Computed values

Calculations on the reaction O-H* + Ru(cymene)(chd) → O-Ru(chd)(cymene·H)* (Ru(cymene)(chd) = (1,3-cyclohexadiene)(p-cymene)ruthenium) at a full inhibitor layer of bis(dimethylamino)dimethylsilane (bound by SiMe2(NMe2)2 + H* → SiC4H12N* + C2H7N; 0.7 per nm²) on methylated amorphous SiO2 as a model for SiOCH, with 2.8 Si–CH3 nm⁻² and 1.4 OH nm⁻² (1.45 nm² cell) with r²SCAN+rVV10 (remark: not checked against measurements; an unconfirmed saddle; one patch of a glass that a learned potential made; the slab may have a lower form) yield a transition-state level, with the zero of energy at the separated reactants of 0.97 eV, an activation barrier from the adsorbed state of 1.81 eV and an inhibitor-induced shift in transition-state energy (inhibited minus uninhibited surface, each at its best site) of 0.25 eV.